With r2SCAN+rVV10, we obtain for Ga3RuN20O56(20-1) (space group C2) an E_surf of 0.19 J m⁻².
Calculations on a (110)-oriented surface of Co-Ni-Ga compound CoNiGa2 (space group Fm-3m) with r2SCAN yield an E_surf of 1.39 J m⁻².
With PBEsol, we obtain for a (023)-oriented surface of HfTi2N4 (hafnium titanium nitride) (space group Cmcm) an E_surf of 1.71 J m⁻².
With r2SCAN, we obtain for Ta4GeB(100) (space group P4/mcc) an E_surf of 2.67 J m⁻².
With r2SCAN+rVV10, we obtain for a (110)-oriented surface of Pd3Bi2S2 (palladium bismuth sulfide) (space group I213) an E_surf of 0.79 J m⁻².
Calculations on a (150)-oriented surface of La-Pd compound LaPd (space group Cmcm) with r2SCAN yield an E_surf of 0.96 J m⁻².
With r2SCAN, we obtain for the (01-15) surface of Ra4SrHf5O15 (space group R-3m) an E_surf of 1.18 J m⁻².
Calculations on a (11-1)-oriented surface of SnHPO4 (tin(II) hydrogen phosphate) (space group P21/c) with r2SCAN+rVV10 yield an E_surf of 0.44 J m⁻².